crystal & space group & case & theory & remark & result \\
\hline
amorphous In-Ga-Zn oxide (In:Ga:Zn = 1:3:2) & - & O atom (of those within 4 Å) whose 1s level changes most at an O vacancy (charge 0) & LAK with a full core hole on r2SCAN geometries & such values missed their lab check; a learned potential made the glass; some sites include a lasting rearrangement of the glass & scatter (1σ) of the shift of the centroid of the O K-edge absorption (over 32 sites) 0.21 eV; shift of the centroid of the O K-edge absorption (relative to the same atom without the defect, mean over the 10 sites where it's bonded to 2 Ga and 1 Zn) 0.11 eV; shift of the centroid of the O K-edge absorption (relative to the same atom without the defect, mean over the 5 sites where it's bonded to 1 Ga and 3 Zn) 0.06 eV; shift of the centroid of the O K-edge absorption (relative to the same atom without the defect, mean over the 4 sites where it's bonded to 1 In, 2 Ga and 1 Zn) -0.05 eV; shift of the centroid of the O K-edge absorption (relative to the same atom without the defect, mean over the 3 sites where it's bonded to 1 In, 1 Ga and 1 Zn) 0.09 eV \\
H loss from Nb(CH₃)₃Cl₂* to give Nb(CH₂)(CH₃)₂Cl₂* and H* on the Si-terminated (101̄2) facet of NbSi₂ already carrying 7.8 Cl adatoms per nm² & - & 1.53 nm² cell & RPBE//rev-vdW-DF2 & the surface itself rearranges; an adsorbed state may be short-lived; the layer has a lower arrangement that the search missed; the layer rearranges into a higher form than its reference, and a lower one may exist; the reactant is unbound in this method, so this means little & activation barrier from the adsorbed reactant 4.23 eV \\
short-circuited TiN(111)/Hf₀.₅Zr₀.₅O₂(001)/TiN(111) capacitor with a polar Pca2_1 film and Ti-terminated electrodes & - & 8 cation planes thick, ordered alloy, rock-salt TiN strained to fit the film, abrupt single-domain model, polarization counted from cubic fluorite, with 1/6 O removed for each outermost cation at its top interface, at the bottom electrode & LDA on r2SCAN+rVV10 geometries & the same calculation in r2SCAN+rVV10 missed its lab check; a band edge is near the Fermi level in r2SCAN+rVV10, so carriers may spill into the film; electrons in the film probably pin an interface's barrier; includes any change in the interface's bonding & change in the electron barrier on polarization switching (pointing away from the electrode minus toward it) 0.36 eV \\
amorphous SiC:H dielectric whose H atomic fraction is 42% (represented by Si₄₀C₄₄H₆₀) & - & reaction Si-Si + CH3OH → Si-OCH3 + H-Si of one molecule with one Si-Si bond, at one 2.47 Å bond picked as typical, with the attacked Si bonded to 3 C and 1 Si, and the leaving Si to 3 C and 1 Si at angles of 101°, 110° and 119° to the bond & r2SCAN+rVV10 & the glass is a bond-switching model & zero-point correction to the energy of the molecule beside the bond before it reacts (relative to the free gas and the empty glass) 0.13 eV; zero-point correction to the transition-state energy (relative to the free gas and the empty glass) 0.03 eV; zero-point correction to the reaction energy (from the free gas and the empty glass) 0.09 eV \\
hafnon (HfSiO₄) & - & Sb substituting for Hf, charge -2, spin 1/2, about D2d symmetry, nucleus: Sb with 4 O at 2.25 Å, part of the defect and with the most spin & PBEsol on HSE06 geometries & this charge is never the stable one & quadrupole coupling eQVzz/h of ¹²¹Sb 851 MHz; net spin on the atom (in its Voronoi cell) 0.390 electrons \\
bare (101̄0)-oriented AlN surface & - & ordered monolayer of the amine C6H7N (R-NH2 → RNH2*, R = phenyl), 2.59 molecules per nm², 2 per cell & BEEF-vdW on rev-vdW-DF2 geometries & this kind of calculation missed its lab check; such changes were mostly too negative; protons moved, so the layer isn't quite the equation's product & change in work function on coating (the step in the vacuum level, with no band bending) -0.75 eV \\
a-HfO₂ on a-In₂O₃ & - & In atom (bonded to 5 O at 2.08 to 2.15 Å; 3.3 Å from the defect's centre; 1.4 Å into the amorphous In2O3 from the interface) at an O vacancy with 2 La in place of 2 Hf beside it (charge +2; 1.5 Å into the amorphous HfO2 from the interface) in a stack & r2SCAN ΔSCF on HSE06 geometries & atoms' shifts narrowly missed their lab check; one small model of the interface; includes a wider rearrangement of the stack & core-level In 3d binding-energy shift (relative to the mean line inside the amorphous In2O3 without the defect) 0.30 eV \\
InAs(110) (clean surface) & - & surface As atom (bonded to 3 In, and to Hf of the adsorbate; 0.4 Å below the adsorbate-free surface's top heavy atom) beside the adsorbed product of the step HfCl4 → HfCl3* + Cl*, coverage 0.64 per nm² & r2SCAN ΔSCF on r2SCAN+rVV10 geometries & its lab check passed, but had no case like this; its calibration, in a metal, may not carry over; the product may have lower forms & core-level As 3d5/2 binding energy (from the vacuum level of the adsorbate-free surface, calibrated to one measured line) 45.59 eV \\
SiO₂ film on the Si(111) substrate in model 2 & - & O atom (bonded to 2 Si at 1.61 to 1.66 Å with an angle of 140°; 3.7 Å from the defect's centre; at the interface) at a Si dangling bond (backed by three Si, a centre of the Pb family) (charge -1; 1.2 Å into the Si from the interface) in a stack & HSE06 ΔSCF & atoms' shifts narrowly missed their lab check; one small model of the interface & core-level O 1s binding-energy shift (relative to the mean line inside the amorphous SiO2 without the defect) -1.44 eV \\
W atom occupying an Ru site in amorphous Ru₄₆W₂₈N₂₆ & - & mean over sites & RPBE on r2SCAN geometries & not checked against measurements; a learned potential made the glass; only 1 site gave a value; sites were chosen for an easy hop of the host's atom & binding energy to a neighbouring Ru vacancy (positive if they attract) 0.05 eV; activation energy of the vacancy hop relative to Ru's own (barrier difference less binding) -0.56 eV \\
Sn adatom/4H-SiC(0001):H (one H on each outermost Si) & - & unreacted with the surface & rev-vdW-DF2 & the same calculation in r2SCAN+rVV10 missed its lab check; the program warned about an electronic state & binding energy against the free atom (positive if bound) 0.49 eV \\
Al1 Sb1 & - & Pd substituting for Al & DD-RSH-CAM & spin-orbit coupling matters here, and is left out; less sure for a partly filled d or f shell & transition level above valence band (+1/0) 0.25 eV; transition level below conduction band (+1/0) 1.54 eV; transition level above valence band (0/-1) 0.63 eV; transition level below conduction band (0/-1) 1.16 eV; transition level above valence band (-1/-2) 1.10 eV; transition level below conduction band (-1/-2) 0.69 eV \\
AlN with dual cation substitution by Mg (16.7%) and Si (16.7%) in the layered-hexagonal (h-BN-type) phase, layers held planar & - & clamped to the wurtzite phase's (0001) plane at 0% biaxial strain, one quasi-random Al32Mg8Si8N48 cell & HSE06 on r2SCAN+rVV10 geometries & not checked against measurements & highest filled level relative to the wurtzite film's (aligned at the anions) 0.71 eV; lowest empty level relative to the wurtzite film's (aligned at the anions) 0.72 eV \\
hexagonal La2O3 & P-3m1 & N on O's site, net spin 1 μB at charge +6 and 0 μB at charge +5, in a metastable form at charge +5 & HISS & it has rearranged away from the named sites; one charge is never the lowest (negative U); an unsure charge correction; the host also self-traps holes; such barriers missed their lab check, and real ones can be far lower & classical capture barrier from the configuration-coordinate curves (hole capture at charge +5) 0.09 eV; Marcus capture barrier (hole capture at charge +5) 0.10 eV \\
o-HfO₂ & Pca2₁ & Gd substituting for Hf & hybrid DFT (HSE06) & the host's gap may be too narrow; not checked against measurements; 4f levels left out & transition level above valence band (+1/-1) 0.69 eV; transition level below conduction band (+1/-1) 5.40 eV \\
Te1 Zn1 & - & H interstitial defect next to a Te vacancy defect, charge +1, C2v symmetry, local vibrational mode: the 2nd highest of 4 found about its light atoms, a bend or wag of H across its bonds to Zn and Zn & HSE06 at r2SCAN's lattice & - & harmonic wavenumber (64-site cell, one k-point) 730 cm-1 \\